Simulation summary

Formula & Symmetry & Functional & Atomic volume [Å³ per atom] \\
\hline
Sc3Zr & Cmmm & PET-OMat-S (machine-learned potential) & 24.0 \\